{"formula": "(100)-oriented molybdenum with 1.3 × 10¹⁴ fluorine atoms/cm² added to its bare surface", "case": "recoil ejection of MoF from the surface, 7.926 eV outward recoil normal to the surface applied to all of MoF including shared ligands, one trajectory, 9 Mo-Mo and 1 F-Mo bonds to the surface, Mo 1.69 Å below the highest atom, A = 0.79 nm², T = 0 K", "xc": "r2SCAN molecular dynamics", "force pulling the MoF fragment back toward the surface at 167.04 fs [eV/Å]": 0.81, "force pulling the MoF fragment back toward the surface at 219.34 fs [eV/Å]": 0.39}